Simulation summary

With optB88-vdW//rev-vdW-DF2, we obtain for the reaction Co(CO)4* → Co(CO)3* + CO* on Co/Si-terminated CoSi(100) precovered with 13.7 Si per nm² (1.17 nm² cell) (remark: the same calculation in rev-vdW-DF2 missed its lab check on clean surfaces' barriers; the surface itself rearranges; the saddle has no imaginary mode on a rigid slab) an energy barrier for the surface reaction from the adsorbed initial state of 0.23 eV.

Calculations on the band of the umbrella of CH3 bonded to Mo and Si (mixed with the antisymmetric deformation of CH3 bonded to Mo and Si; 3 modes per cell) at the reacting site after the step SiHMe3 → SiMe3* + H* on bare Mo(110) (1.1 nm² cell) with PBEsol (remark: not checked against measurements; the product may have lower forms) yield an infrared intensity per cell for polarization perpendicular to the surface of 4.5 km/mol.

With PBEsol on r2SCAN+rVV10 geometries, we obtain for a free-standing (-111) slab of monoclinic (P21/c) Hf0.5Zr0.5O2 with 6 cation layers (Hf and Zr in alternate planes, bare, doped with 1 La for Hf and 1 F for O per 44 Å² cell, dopants in the outermost cation layer) (remark: the same calculation in r2SCAN+rVV10 missed its lab check) a relative energy of La at this site vs. the film center (negative if more stable here) of -2.338 eV per La.

With HSE06 ΔSCF on r2SCAN+rVV10 geometries, we obtain for a Cl atom (bonded to Mo; one of 2 alike) of intact adsorbed MoO2Cl2 on zinc-blende ZnS(110) with one H2S per top-layer Zn, one third dissociated to SH + H (adsorbate coverage of 0.82 per nm²) (remark: not checked against measurements; the surface is metastable, as it has a lower form) a Cl 2p3/2 BE shift (reference: Cl attached to Mo in MoO2Cl2 vapor) of -3.04 eV.

With r2SCAN, we obtain for a Zn atom (bonded to 4 O; to 5 O without the defect; 3.85 Å from the defect) at an O vacancy (charge +2; the missing O was bonded to 1 In and 2 Ga; nearest metals Ga at 2.2 Å, In at 2.2 Å, Ga at 2.8 Å, Zn at 3.0 Å and In at 3.1 Å) in amorphous multicomponent oxide with In, Ga and Zn cations in a mole ratio of 2:3:1 (remark: such values missed their lab check; a learned potential made the glass) an electric quadrupole interaction constant C_Q(⁶⁷Zn) of 26.7 MHz and an EFG asymmetry parameter η of 0.63.

Calculations on the ligand transfer F* + AlCl(CH3)2 → Cl* + AlF(CH3)2, which hands Cl to a top Zr atom (originally bonded to 6 F) on amorphous-phase ZrF4 (1.39 nm² supercell) with HSE06-D3(BJ)//r2SCAN+rVV10 (remark: not checked against measurements; one site of one small amorphous model) yield a pre-reaction adsorption energy, negative for a bound state of -1.54 eV, a reaction energy from the separated reactants to the separated products of 0.04 eV, an energy of the adsorbed product state with respect to the separated reactants of -1.41 eV and a ΔE_des of the gaseous product of 1.44 eV.

With PBEsol ΔSCF on r2SCAN+rVV10 geometries, we obtain for a surface Al atom (bonded to 5 O, and to O of the adsorbate; 0.3 Å below the adsorbate-free surface's top heavy atom; one of 2 alike) beside intact adsorbed acetylacetone (enol) on clean (1-102) face of Al2O3 in the alpha phase (adsorbate coverage of 0.82 per nm²) (remark: its calibration, in a metal, may not carry over; at best metastable, as a reacted form is lower) a binding energy E_b of the aluminum 2p3/2 level with respect to the vacuum level of the surface without adsorbates (calibrated to one measured line) of 79.10 eV.

With harmonic transition-state theory on RPBE//rev-vdW-DF2, we obtain for CH3C(CH)N* → CH2C(CH)N* + H* on Co/Si-terminated CoSi2(110) a decadic logarithm of the forward rate coefficient in s⁻¹ at 200 °C of 2.3, a decadic logarithm of the forward rate coefficient in s⁻¹ at 300 °C of 4.1, a decadic logarithm of the forward rate coefficient in s⁻¹ at 400 °C of 5.3 and a log10 of the reverse rate constant in s⁻¹ at 300 °C, per site at unit coverages of 6.4.

Calculations on a Ga atom (bonded to 5 O; to 4 O without the defect; 3.54 Å from the defect) at an O vacancy with one H 2.6 Å away (charge -1; as H on metal; the missing O was bonded to 3 In and 1 Ga; the metals nearest to the vacant site are In at 1.7 Å, Ga at 2.2 Å, In at 2.2 Å, Ga at 2.5 Å and Ga at 3.5 Å) in amorphous InGaO_x (In/Ga = 2/1) with r2SCAN (remark: such values missed their lab check; a learned potential made the glass; metals trap two of the electrons, and in HSE06 such forms are almost never as stable as charge +1) yield a ⁷¹Ga quadrupole coupling C_Q (eQV_zz/h) of -17.4 MHz and an EFG asymmetry parameter η of 0.82.

Calculations on the gas-phase ligand exchange Al(CH3)2Cl + Si(CH3)3(N(CH3)2) → Al(N(CH3)2)(CH3)2 + SiCl(CH3)3 with r2SCAN-D4//ωB97X-D3(BJ) (remark: not checked against measurements) yield a reaction enthalpy ΔH_r (298 K) of 15.8 kJ/mol.

Calculations on the gas-phase dissociation TePhCl⁻ → TePh + Cl⁻ with ωB97M-V//ωB97X-D3(BJ) (remark: not checked against measurements) yield a ΔE_diss(0 K) of 0.64 eV.

Calculations on one Ar atom in amorphous Ga2O3 (at one cell's bottleneck, centred 2.05 Å from the nearest atom of the undisturbed glass, closest contact Ar to Ga 2.48 Å) with r2SCAN+rVV10 (remark: a learned potential made the glass; bonds of the glass change; one of the path's saddles is unconfirmed, so the barrier may be too low; a lower path may be missing) yield a length of the activated jump of 1.0 Å, a Δr_max of the glass atoms (initial to final state of the jump) of 1.3 Å, a hopping barrier for that one jump from its shallower minimum, using coarser settings of 0.38 eV and an activation energy for that single hop out of the deeper well (coarser computational settings) of 0.61 eV.